MgZr4N5 (I4/m) by Meep, on r²SCAN -> wire-grid extinction ratio at 248 nm 21.3 dB, wire-grid transmittance at 248 nm 52 %